When hole carriers in triclinic potassium ammonozincate (P1̄) is calculated with HSE06 + spin-orbit coupling, the maximum power factor per unit relaxation time (PF/τ) at room temperature is 9.0 ×10¹⁰ W/(m K² s), the maximum power factor per unit relaxation time (PF/τ) at 600 K is 13 ×10¹⁰ W/(m K² s) and the maximum power factor per unit relaxation time (PF/τ) at 900 K is 14 ×10¹⁰ W/(m K² s).
When electron carriers in monoclinic Zr₃Ni₂Pd₂Sb₄ (Pm) is calculated with r²SCAN + spin-orbit coupling (remark: The undoped crystal's own electrons and holes change the coefficient by 10 μV/K or more up to 10²¹ per cm³ at 300 K, up to 10²¹ at 600 K and up to 10²¹ at 900 K, and the second set's often at heavier doping and lower temperature too. Those values hang on the overlap, and on giving electrons and holes the same relaxation time. HSE06 gives these bands no gap), the maximum power factor per unit relaxation time (PF/τ) at room temperature is 2.7 ×10¹⁰ W/(m K² s), the maximum power factor per unit relaxation time (PF/τ) at 600 K is 5.5 ×10¹⁰ W/(m K² s) and the maximum power factor per unit relaxation time (PF/τ) at 900 K is 6.1 ×10¹⁰ W/(m K² s).
When holes in Cu2CdSiSe4 (I-42m) is calculated with HSE06 + spin-orbit coupling, the maximum power factor per unit relaxation time (PF/τ) at room temperature is 13 ×10¹⁰ W/(m K² s), the maximum power factor per unit relaxation time (PF/τ) at 600 K is 45 ×10¹⁰ W/(m K² s) and the maximum power factor per unit relaxation time (PF/τ) at 900 K is 77 ×10¹⁰ W/(m K² s).
We ran HSE06 + spin-orbit coupling on hole carriers in h-magnesium monoxide and found that its maximum power factor per unit relaxation time (PF/τ) at room temperature is 5.0 ×10¹⁰ W/(m K² s), its maximum power factor per unit relaxation time (PF/τ) at 600 K is 19 ×10¹⁰ W/(m K² s) and its maximum power factor per unit relaxation time (PF/τ) at 900 K is 49 ×10¹⁰ W/(m K² s).